* CH2CHOH adsorbed on Rh(111): detailed balance with unit sticking on r2SCAN+rVV10//rev-vdW-DF2 (remark: the same calculation in rev-vdW-DF2 missed its lab check on binding energies; the slab's lower magnetic state isn't used) base-10 logarithm of the desorption rate constant in s⁻¹ at 200 °C 1.0, base-10 logarithm of the desorption rate constant in s⁻¹ at 300 °C 3.9, base-10 logarithm of the desorption rate constant in s⁻¹ at 400 °C 5.9
* Co(Me-amd)2 adsorbed on Si-terminated CoSi2(111), Me-amd: N,N'-dimethylacetamidinate: detailed balance with unit sticking on rev-vdW-DF2 (remark: this method missed its lab check on binding energies) base-10 logarithm of the desorption rate constant in s⁻¹ at 200 °C -19.1, base-10 logarithm of the desorption rate constant in s⁻¹ at 300 °C -11.7, base-10 logarithm of the desorption rate constant in s⁻¹ at 400 °C -6.6
* Al(C2H5)2F on Al-terminated RuAl(100): detailed balance with unit sticking on RPBE//rev-vdW-DF2 (remark: the same calculation in rev-vdW-DF2 missed its lab check on binding energies) base-10 logarithm of the desorption rate constant in s⁻¹ at 200 °C 8.8, base-10 logarithm of the desorption rate constant in s⁻¹ at 300 °C 10.5, base-10 logarithm of the desorption rate constant in s⁻¹ at 400 °C 11.7
* BH2OC(CF3)(CHC(CF3)(O)) adsorbed on the Cu (111) facet: detailed balance with unit sticking on r2SCAN+rVV10//rev-vdW-DF2 (remark: the same calculation in rev-vdW-DF2 missed its lab check on binding energies; some starts fell apart, so it may be short-lived) base-10 logarithm of the desorption rate constant in s⁻¹ at 200 °C 7.5, base-10 logarithm of the desorption rate constant in s⁻¹ at 300 °C 9.3, base-10 logarithm of the desorption rate constant in s⁻¹ at 400 °C 10.6